{"formula": "V-doped 2H-MoS2 (P63/mmc) with 3.12% of Mo sites substituted (5.8×10²⁰ cm⁻³)", "case": "layered bulk, periodic neutral impurities, cell held at the host r2SCAN+rVV10 lattice, point group -6m2 at the dopant", "xc": "r2SCAN+rVV10", "remark": "not checked against measurements", "mean nearest-neighbor distance of V [Å]": 2.351, "displacement of V from the lattice site [Å]": 0.00, "mean nearest-neighbor distance of the replaced atom in the undoped host [Å]": 2.405}